Q: What does GGA-PBEsol give for ordered Pd2Ge0.5Si0.5 (space group P-6) ((0001) biaxial strain, ε = -0.5%)?
A: The strain perpendicular to the (0001) plane is 0.865 %.

Task: estimate the GGA-PBEsol result for HgZnGaP2 (space group P2/m) (remark: doubtful: it includes the strain energy of another functional's geometry).
Answer: formation energy per atom 0.11 eV per atom

Task: estimate the LDA result for ordered In0.25Ga0.75P (space group R3m).
Answer: CBM effective mass 0.11 m₀

Task: estimate the GGA-PBEsol result for AuLi3O (space group Pm-3m).
Answer: computed minimum direct energy gap 0.827 eV

Task: estimate the PET-MAD-S 1.6 (machine-learned potential) result for AlIn2Sb2As (space group P3m1) ((0001) biaxial strain, ε = +2.4%).
Answer: total energy per atom referenced to zero strain 10.86 meV per atom and average in-plane stress (tensile positive) 2.279 GPa

Q: What does GGA-PBEsol give for Ag3SbO3 (space group I-43m) (on the lattice of Na3SbO3)?
A: The computed VBM–CBM gap is 0.00 eV.

Q: What does PBE+D3(BJ) give for V2Sn3S8Se2 (space group P3m1) (+3% biaxial strain in the (0001) plane)?
A: The computed VBM–CBM gap is 0.00 eV.

Task: estimate the r²SCAN result for Cd7Si (space group P4/mmm).
Answer: cell volume per atom 21.2 Å^3/atom